Simulation summary

## orthorhombic Cu4CaCdSi2Te8 [Amm2]
hybrid DFT (HSE06) results
density: 5.287 g/cm³
mean distance to the nearest neighbour: 2.601 Å
lattice constant a: 8.986 Å
lattice constant b: 8.939 Å
lattice constant c: 11.60 Å
mean distance from Ca to its 4 nearest neighbours: 3.024 Å

## (110)-oriented tetragonal MoIr surface [P4/mmm], 9.7 Å slab
SCAN+rVV10 results
surface energy: 3.86 J/m²

## tetragonal YAlSi [I41md]
r²SCAN+SOC results
calculated band gap: 0.00 eV

## Ge2Sb4STe7 [Cm], neutral Te vacancy (site 4 of 7), 42-atom cell
DFT (LDA) results
calculated gap between filled and empty levels: 0.000 eV

## (101)-oriented tetragonal HfTi2Si2 surface [P4/mbm], 6.0 Å slab
DFT (PBEsol) results
density of states within about 0.2 eV of the Fermi level: 0.885 states/eV per atom

## orthorhombic V8Au2AlSiB4 [Imm2]
DFT (r2SCAN) results
calculated band gap: 0.00 eV

## diniobium carbide, (010)-oriented film, ~8 Å thick, outermost Nb replaced by V
rev-vdW-DF2 results
calculated band gap: 0.00 eV

## Mn3Fe4 [C2/m]
MEAM (force field) results
bulk modulus: 148 GPa

## orthorhombic Pt4Pd3 [Immm]
DFT (PBEsol) results
lowest optical phonon at the zone centre (negative if imaginary): 40.71 cm⁻¹

## (101)-oriented tetragonal Ti2TaMn3 surface [P4/mmm], 11.3 Å slab
DFT (PBEsol) results
remark: doubtful
surface energy: 3.21 J/m²

## rhombohedral SrThCl6 [R-3]
DFT (PBEsol) results
lowest optical phonon at the zone centre (negative if imaginary): 47.01 cm⁻¹
mean electronic relative permittivity: 2.970
long-wavelength refractive index (mean over directions): 1.723
birefringence (extraordinary less ordinary index): 0.011

## tetragonal Cd4FeOSe4 [I-4]
CHGNet 0.3.0 (machine-learned potential) results
remark: without LO-TO splitting
highest zone-center phonon frequency: 381 cm⁻¹

## FeSbSe [P21/c]
MACE-MPA-0 (machine-learned potential) results
volume: 18.0 Å³ per atom

## TaWSe3Te [P-6m2], neutral Ta vacancy, 36-atom cell, from the pure elements
r²SCAN+rVV10 results
formation energy: 2.81 eV

## tetragonal ThOPo [P4/nmm], atomically thin sheet, thickness 1 layer
rVV10 results
hole mass (harmonic mean over directions): 0.252 m_e

## orthorhombic hafnium molybdate [Pmn21]
DFT (PBEsol) results
formation energy: -2.45 eV per atom

## monoclinic Li4Sr3Si2N6 [C2/m], neutral copper at an interstitial site (Cu_{i}), vs. pure elements, 45 atoms/cell
DFT (PBEsol) results
formation energy: 4.03 eV

## (100)-oriented monoclinic Sr2Pt2In surface [C2/c], 5.0 Å slab
DFT (r2SCAN) results
surface energy: 0.81 J/m²

## Mo5CuAl2 [P-4m2], neutral Al-on-Mo antisite (next to 4 Al, 2 Cu and 8 Mo), 32-atom cell, from the pure elements
MACE-MPA-0 (machine-learned potential) results
formation energy: -0.33 eV

## (110)-oriented tetragonal NbRhAu surface [I4mm], 7.1 Å slab
MGGAC results
work function: 4.84 eV

## (010)-oriented double perovskite Ca2FeOsO6 surface, 8.3 Å slab
DFT (PBEsol) results
remark: doubtful
net magnetic moment: 0.20 μB per atom

## monoclinic Sr2Ag2ZrS5 [C2/m]
optB88-vdW results
mean electron effective mass: 0.47 electron masses

## (100)-oriented monoclinic SnSe3 surface [P21/m], 11.1 Å slab
DFT (LDA) results
electron affinity: 4.69 eV

## orthorhombic Sr2HgAsSb [Cmc21]
DFT (PBEsol) results
lowest optical phonon at the zone centre (negative if imaginary): 42.78 cm⁻¹

## tetragonal LaRh2Si2 [I4/mmm]
WC results
density of states within about 0.2 eV of the Fermi level: 0.521 states/eV per atom

## trigonal dititanium nitride [P-3m1]
DFT (r2SCAN) results
lattice constant a: 2.992 Å
lattice constant c: 4.779 Å

## CsMnBiCl6 [P312], (11-20) surface, 6.8 Å film
DFT (r2SCAN) results
surface energy: 0.12 J/m²

## MgCr5Te8 [F-43m]
DFT (PBEsol) results
volume: 26.1 Å³ per atom

## ordered Sc2In0.5Al0.5, (11-20)-oriented film, ~7 Å thick, outermost Al replaced by Ga
DFT (LDA) results
work function: 3.98 eV

## tetragonal NaAgGa2S4 [I-4], neutral gallium vacancy (VGa) (site 2 of 2), periodic cell with 32 atoms
DFT (r2SCAN) results
net spin moment of the cell: 2.998 μB
largest spin moment on one atom: 0.234 μB

## (10-10)-oriented trigonal Ni2InGa2 surface [P-3m1], 11.0 Å slab
DFT (PBEsol) results
work function: 4.76 eV

## LiCl [P63/mmc], neutral H interstitial, 48-atom cell
DFT (PBEsol) results
net spin moment of the cell: 1 μB